DFT results

Ti(CH3)Cp2 adsorbed on N/Ti-terminated TiN(100) was studied in rev-vdW-DF2, where its max. C-C bond length (adsorbate) equals 1.47 angstrom.